diffusion of the interstitial F along the Σ5 (310)[001] symmetric tilt grain boundary in CsCl-type RhAl | GGA-PBEsol (remark: not checked against measurements) | defect formation energy at the boundary minus that of the same defect in bulk RhAl -3.04 eV